Compound & Symmetry & Case & Method & Result \\
\hline
Ca$_2$MnPd$_7$P$_3$(0 0 1) surface & No. 119 & - & DFT (r2SCAN) & surface energy σ 1.15 J/m2 \\
Ta$_3$Ru$_4$Cu(1 1 0) surface & No. 229 & - & DFT (r2SCAN) & surface energy σ 2.63 J/m2 \\
Mg$_2$HgCdSe$_4$ & No. 121 & - & DFT (r2SCAN) & formation enthalpy -0.98 eV/atom \\
VCrB$_4$(10$\bar{1}$2) surface & No. 191 & - & DFT (r2SCAN) & workfunction 4.84 eV \\
Tl$_2$CdSiTe$_4$ & No. 121 & temperature: 300, doping: 20 & r2SCAN's bands with HSE06's correction to the gap (with spin-orbit coupling) & calculated CBM − VBM energy difference with spin-orbit interaction (negative for overlap) 0.83 eV \\
Rh$_2$ZnGe & No. 225 & - & DFT (r2SCAN) & calculated bandgap 0.00 eV \\
Nd5As2O10Cl & C2/m & - & r2SCAN+rVV10 & volume 15.8 Å3/atom \\
Bi2ZnO5 & Pbca & - & DFT (r2SCAN) & shear elastic modulus 42 GPa; modulus of elasticity 111 GPa \\
AgMg2AlSe4 & I-42m & - & hybrid DFT (HSE06) & calculated minimum direct band gap 2.90 eV; calculated E$_g$ (with SOC) 2.82 eV; mass per unit volume 4.05 g/cm3; ΔE vs. competing phases -2 meV per atom \\
Nd$_2$CuIn$_3$(10$\bar{1}$2) surface & No. 156 & - & RPBE & RPBE adsorption energy of COOH -1.62 eV; RPBE adsorption energy of HCOO -2.83 eV; DFT-RPBE adsorption energy of COOH relative to that of HCOO 1.216 eV \\
InTe$_2$Se & No. 14 & - & r2SCAN+rVV10 & bulk modulus B 23 GPa \\
Ca$_3$Pt$_3$Ga & No. 63 & - & revTPSS & magnetic moment per atom 0.00 μ_B/atom \\
(010)-oriented KCdGeAs2 surface & No. 2 & - & DFT (r2SCAN) & surface energy σ 0.32 J/m2 \\
Y4O4S3 & Amm2 & - & DFT (r2SCAN) & mass per unit volume 4.60 g/cm3; ΔE vs. competing phases 28 meV per atom; cohesive energy of the solid 6.49 eV/atom \\
La16Bi15GaO48 & R3 & - & hybrid DFT (HSE06) & calculated E$_g$ (with SOC) 3.81 eV; mass per unit volume 7.62 g/cm3; ΔE vs. competing phases 120 meV per atom \\
HfZn & No. 63 & - & DFT (r2SCAN) & average surface energy γ$_{avg}$ of the Wulff particle 1.79 J/m2; fractional area of the dominant set of symmetry-equivalent faces on the Wulff polyhedron 41 %; flatness of the Wulff construction 1.04; elongation ratio of the Wulff shape 1.02; equilibrium crystal shape (ECS) sphericity Ψ 0.95; E$_f$ of a 5 nm nanoparticle 0.036 eV/atom \\
CaCrO4 & I41/amd & - & a search for surface states (r2SCAN) & calculated intrusion of empty surface bands into the bulk gap 0.01 eV; calculated energy by which filled surface states extend into the bandgap 0.20 eV; calculated total in-gap energy width of surface states 0.21 eV \\
HfZr$_3$O$_8$ & No. 121 & Mg interstitial defect & the study of a defect (r2SCAN, against HSE06's band edges, with one trapped carrier's self-interaction removed) & mid-gap defect formation energy in the most favourable chemical-potential limit -0.11 eV; interstitial E$_f$ at E$_F$ = E$_g$/2 (elemental chemical potential) -0.64 eV \\
Zr$_2$PdAl$_2$ & No. 127 & - & DFT (r2SCAN) & volume 18.4 Å3/atom \\
MgO2 & Pa-3 & - & DFT (r2SCAN) & volume 9.4 Å3/atom \\
Nb$_7$Co$_6$(10$\bar{1}$1) surface & No. 166 & - & DFT (r2SCAN) & surface energy σ 2.70 J/m2 \\
ZnRh$_2$B & Cmcm, No. 63 & - & hybrid DFT (HSE06) & calculated bandgap 0.00 eV \\
Y$_2$CoGa$_8$(1 0 0) surface & No. 123 & treated as non-magnetic & DFT (r2SCAN) & surface energy σ 1.06 J/m2 \\
Na$_2$BaGeO$_4$ & No. 121 & - & hybrid DFT (HSE06) & calculated minimum direct band gap 5.35 eV; calculated E$_g$ (with SOC) 5.29 eV; mass per unit volume 4.47 g/cm3; ΔE vs. competing phases 12 meV per atom \\